First-principles data

| formula | system | theory | remark | ordinary Hall coefficient R0 at 295 K in a weak field parallel to a (negative for electron-like carriers) [×10⁻¹⁰ m³/C] | low-field ordinary RH (295 K, H ∥ c) [×10⁻¹⁰ m³/C] | ordinary Hall coefficient R0 in the weak-field limit at 295 K, averaged over directions (negative for electron-like carriers) [×10⁻¹⁰ m³/C] |
|---|---|---|---|---|---|---|
| gamma-Nb4N3 | at the r2SCAN equilibrium geometry | LAK + Boltzmann transport with a constant mean free path | the same calculation in r2SCAN missed its lab check; a component's sign depends on the scattering that is assumed | 0.346 | -0.199 | 0.164 |